DFT results

With PBEsol, we obtain for Ba₂PbSrO₄ in Cmmm, orthorhombic (remark: doubtful: the cell and its end members may not have kept one structure) an excess enthalpy over a mechanical mixture of Cmmm Ba₃SrO₄ and Cmmm Pb₃SrO₄ of -7.752 meV atom⁻¹.